Computed values

bixbyite In2O3 (Ia-3), Y on In's site, charge 0, on the In site with 6 O at 2.13 to 2.23 Å, atom: In with 6 O at 2.13 to 2.23 Å, 5.1 Å from the defect by r2SCAN ΔSCF (remark: such values missed their lab check, which had only other elements) => In 3d core-level shift relative to the same site in the perfect crystal -0.04 eV, In 3d BE shift referenced to the mean over In sites in the pristine host -0.02 eV, initial-state component of the indium 3d XPS chemical shift, referenced to the same crystallographic site in the defect-free host -0.04 eV, final-state relaxation contribution to the In 3d BE shift from the perfect-lattice value at the same site 0.00 eV
underdense amorphous InGaZnO4 of density 5.53 g/cm³, In atom (with a share of the trapped electrons; neighbours O at 2.13, 2.25, 2.29 and 2.64 Å; nearest metal In at 2.85 Å; 1.93 Å from the defect) at an O vacancy holding one H (charge -1; as H on metal; the missing O was bonded to 2 In and 1 Ga; nearest metals In at 1.9 Å, Ga at 1.9 Å, In at 2.1 Å, Zn at 3.9 Å and Zn at 3.9 Å) by r2SCAN ΔSCF (remark: not checked against measurements; a learned potential made the glass; metals trap two of the electrons, and in HSE06 such forms are almost never as stable as charge +1; without the cell's charged background, about 0.2 eV higher per unit of positive charge) => In 3d core-level binding energy shift relative to the In average in the defect-free film -0.12 eV
amorphous oxide with a metal composition of In:Ga:Zn = 5:1:3, metal with a share of the trapped electrons at interstitial H (charge -1; with two electrons trapped on metals) by HSE06 ΔSCF on r2SCAN geometries (remark: not checked against measurements; a learned potential made the glass; without the cell's charged background, about 0.2 eV higher per unit of positive charge; most sites may ionize in a larger cell; some sites aren't minima in HSE06; most sites include a lasting rearrangement of the glass; most sites are probably less stable than at charge +1) => In 3d core-level shift (CLS) averaged over 21 In sites and referenced to the mean In binding energy in the defect-free film -0.44 eV, lowest In 3d chemical shift from the mean indium binding energy in the defect-free film (21 sites where the atom is indium) -0.95 eV, highest indium 3d binding-energy shift among the 21 sites occupied by indium, with that element's mean in the defect-free film taken as zero 0.03 eV, average In 3d binding energy shift of the 4 In atoms coordinated by 3 O, with respect to the In average in the defect-free film -0.41 eV, average In 3d binding energy shift of the 12 In atoms coordinated by 4 O, with respect to the In average in the defect-free film -0.46 eV, average In 3d binding energy shift of the 5 In atoms coordinated by 5 O, with respect to the In average in the defect-free film -0.40 eV
amorphous oxide with a metal composition of In:Ga:Zn = 2:1:1, In atom (with a share of the trapped electrons; neighbours O at 2.13, 2.28, 2.32 and 2.37 Å; nearest metal Ga at 2.81 Å; 1.89 Å from the defect) at an O vacancy (charge 0; the missing O was bonded to 2 In and 1 Ga; nearest metals Ga at 1.6 Å, In at 1.9 Å, In at 2.6 Å, Zn at 2.7 Å and Zn at 2.9 Å) by r2SCAN ΔSCF (remark: not checked against measurements; a learned potential made the glass) => In 3d core-level binding energy shift relative to the In average in the defect-free film -0.03 eV
amorphous In-Zn-O with In:Zn = 1:1, In atom (with a share of the trapped electrons; neighbours O at 2.09, 2.13, 2.22 and 2.39 Å; nearest metal Zn at 2.88 Å; 4.98 Å from the defect) at interstitial H (charge -1; as a hydroxyl; nearest metals Zn at 2.2 Å, Zn at 2.4 Å, In at 2.6 Å, In at 2.6 Å and In at 2.7 Å) by LAK ΔSCF on r2SCAN geometries (remark: not checked against measurements; a learned potential made the glass; metals trap two of the electrons, and in HSE06 such forms are almost never as stable as charge +1; includes a lasting rearrangement of the glass; without the cell's charged background, about 0.2 eV higher per unit of positive charge) => In 3d core-level binding energy shift relative to the In average in the defect-free film -0.30 eV
amorphous oxide with a metal composition of In:Ga:Zn = 1:4:1, In atom (with a share of the trapped electrons; neighbours O at 2.03, 2.21, 2.52 and 2.55 Å; nearest metal Ga at 2.59 Å; 2.82 Å from the defect) at an O vacancy holding one H (charge -1; as H on metal; the missing O was bonded to 3 Ga; nearest metals Ga at 1.8 Å, Ga at 2.0 Å, Ga at 2.3 Å, In at 2.8 Å and Ga at 2.9 Å) by r2SCAN ΔSCF (remark: not checked against measurements; a learned potential made the glass; metals trap two of the electrons, and in HSE06 such forms are almost never as stable as charge +1; includes a lasting rearrangement of the glass; without the cell's charged background, about 0.2 eV higher per unit of positive charge) => In 3d core-level binding energy shift relative to the In average in the defect-free film 0.08 eV
amorphous oxide with a metal composition of In:Ga:Zn = 1:1:4, In atom (with a share of the trapped electrons; neighbours O at 2.17, 2.17 and 2.43 Å; nearest metal Zn at 2.70 Å; 1.08 Å from the defect) at an O vacancy (charge 0; the missing O was bonded to 1 In, 1 Ga and 1 Zn; nearest metals In at 1.1 Å, Zn at 1.8 Å, Ga at 2.9 Å, Zn at 3.1 Å and Zn at 3.3 Å) by LAK ΔSCF on r2SCAN geometries (remark: not checked against measurements; a learned potential made the glass) => In 3d core-level binding energy shift relative to the In average in the defect-free film 0.25 eV
amorphous In-Ga-Zn oxide (In:Ga:Zn = 10:1:1), In atom (with a share of the trapped electrons; neighbours O at 2.13, 2.13 and 2.14 Å; nearest metal Zn at 2.92 Å; 2.63 Å from the defect) at an O vacancy holding one H (charge -1; as H on metal; the missing O was bonded to 4 In; nearest metals In at 2.2 Å, In at 2.4 Å, In at 2.5 Å, In at 2.6 Å and In at 2.6 Å) by LAK ΔSCF on r2SCAN geometries (remark: not checked against measurements; a learned potential made the glass; it may ionize in a larger cell; metals trap two of the electrons, and in HSE06 such forms are almost never as stable as charge +1; without the cell's charged background, about 0.2 eV higher per unit of positive charge) => In 3d core-level binding energy shift relative to the In average in the defect-free film -0.18 eV